compound  symmetry  functional  remark  result
CaTlAlS4  Cmcm  DFT-PBEsol  -  mean electron mass 0.24 electron masses
TaNbAs2  Imm2  DFT-PBEsol  without LO-TO splitting  top optical phonon 276 cm⁻¹
CaMgTi4O8  Amm2  DFT-r2SCAN  -  volume 10 Å³ per atom
Rb2Ra2O3  C2/m  DFT-HSE06  -  lattice constant a 13.63 Å; lattice constant b 4.044 Å; lattice constant c 7.100 Å; density 5.831 g/cm³; mean distance to the nearest neighbour 2.684 Å; β of the conventional cell 102.5 °